Simulation summary

With HSE, we obtain for K1 Rb1 Sb1 Sc1 Te4 (P2/m) an energy of mixing from K2ScSbTe4 and Rb2ScSbTe4 in the P2/m structure of 4.866 meV/atom.